Simulation summary

Formula; Space group; System; Functional; Remark; Result
Cd1 Pb4 Te5; I4/mmm, tetragonal; -; BLYP; doubtful: the gap is so narrow that the bands may be inverted; conduction-band effective mass 0.16 mₑ
PtPbSe; Pca21; -; PBEsol; -; lowest q = 0 optical phonon frequency ν_opt (minus sign if imaginary) 58.65 cm^-1
Cd1 Cu2 O8 V2 Zn1; C2/m, monoclinic; +1.5% biaxial strain parallel to (001); PET-OMat-S (machine-learned potential); -; atomic volume 12.5 Å³ per atom
Ti3Mo3Ge2Si; P-62m; -1% uniaxial strain along [0001]; PET-MAD-S 1.6 (machine-learned potential); -; atomic volume 15.4 Å³ per atom
Nb3 Ta4; I4/mmm, tetragonal; -; PBEsol; -; computed band gap E_g 0.00 eV
AuNi; Pm-3m; -; r2SCAN; -; atomic volume 13.9 Å³ per atom
Ni1 Sc1; Pm-3m, cubic; -; r2SCAN; -; "mean density of states in a window of roughly ±0.4 eV centred on E_F 0.653 states/eV per atom; highest Γ-point phonon frequency of the simulation cell 260.0 cm^-1"
Ta1 Zr3; Pmm2, orthorhombic; -; PET-OMAD-S (machine-learned potential); -; atomic volume 20.9 Å³ per atom